Simulation summary

## CoMoSi in F-43m
DFT-LDA results
net spin moment: 0.00 μ_B/atom

## AlBi2FeO6 in R3, -1% uniaxial strain along [0001]
DFT (PBE) results
remark: not the ground state
net spin moment: 0.50 μ_B/atom

## Cs4LiFeBr8 in P4/mmm, +4.5% biaxial strain in the (001) plane
DFT (PBE) results
net spin moment: 0.21 μ_B/atom

## FeRbTe2 in C2/c, +1.5% biaxial strain in the (100) plane
r2SCAN meta-GGA results
net spin moment: 0.00 μ_B/atom